| Crystal | Space group | System | Functional | Adsorption energy of whole H2O in r2SCAN [eV] |
|---|---|---|---|---|
| FeNi4(121) surface | I4/m | - | r²SCAN | -0.54 |
| Bi4InSe7(0001) surface | P-3m1 | - | r²SCAN | -0.10 |
| Fe3GeNi12(114) surface | P4/mmm | - | r²SCAN | -0.50 |
| PPd8Zn2(20-1) surface | C2/m | - | r²SCAN | -0.52 |
| YZrN2 | R-3m | (10-14) surface | r²SCAN | -0.64 |
| Ni3Pd4(112) surface | C2/m | - | r²SCAN | -0.59 |
| Ge6InTe8(0001) surface | R-3 | - | r²SCAN | -0.21 |
| NSi3Ta5(11-22) surface | P6_3/mcm | - | r²SCAN | -0.99 |
| O4TiV2(201) surface | Cmmm | - | r²SCAN | -0.85 |
| In3Tm(111) surface | Pm-3m | - | r²SCAN | -0.85 |
| Bi2InNa3(21-1) surface | P2_1/c | - | r²SCAN | -0.81 |
| S2SnTa(0001) surface | P6_3/mmc | - | r²SCAN | -0.07 |
| NiTc3(10-10) surface | P6_3/mmc | - | r²SCAN | -0.71 |
| IrNbSi(210) surface | Pnma | - | r²SCAN | -1.09 |
| Al2Ga2Mn3(112) surface | C2/m | - | r²SCAN | -0.38 |
| 1T-rhodium ditelluride(0001) surface | - | - | r²SCAN | -0.11 |
| ordered NiGe0.25Si0.75(012) surface | P2_1/m | - | r²SCAN | -0.53 |
| NbOsTa2(110) surface | Fm-3m | - | r²SCAN | -0.88 |
| C3N2Ti8(01-12) surface | R-3m | - | r²SCAN | -0.94 |
| AsBi2Te(10-17) surface | R-3m | - | r²SCAN | -0.23 |
| B2In3Rh6Sn2(10-10) surface | P-62m | - | r²SCAN | -0.38 |
| AgCu7(001) surface | Pmmm | - | r²SCAN | -0.50 |
| AgCu8(301) surface | I4/mmm | - | r²SCAN | -0.35 |
| ordered Hf0.5Ti0.5N(110) surface | P4/mmm | - | r²SCAN | -0.75 |
| ordered Hf2.5Zr1.5N(001) surface | C2/m | - | r²SCAN | -0.93 |
| Cd2Sn2Sb3As | C2 | (110) surface | r²SCAN | -0.54 |
| BaBiIn(101) surface | Pnma | - | r²SCAN | -0.76 |
| HfTiW4 | F-43m | (311) surface | r²SCAN | -1.13 |
| Ag4AuZn4(301) surface | I4/mmm | - | r²SCAN | -0.29 |
| AsSc2Te3Y(001) surface | P2_1/m | - | r²SCAN | -0.88 |
| Bi3Hf4Te(001) surface | Pmmn | - | r²SCAN | -0.13 |
| CGaTa3(010) surface | Cmcm | - | r²SCAN | -0.75 |